{"formula": "Au1 Pd1", "sg": "R-3m", "case": "+1% biaxial strain in the (0001) plane ({111} of the parent cubic lattice)", "xc": "GGA-PBEsol", "remark": "doubtful", "density of states within about 0.4 eV of the Fermi level [states/eV per atom]": 0.683}
{"formula": "GST124", "sg": "R-3m", "case": "Sn-on-Sb substitution, 1 of 8 replaced", "xc": "GGA-PBE", "remark": "doubtful: it includes the strain energy of another functional's geometry", "substitution energy [eV]": -0.38}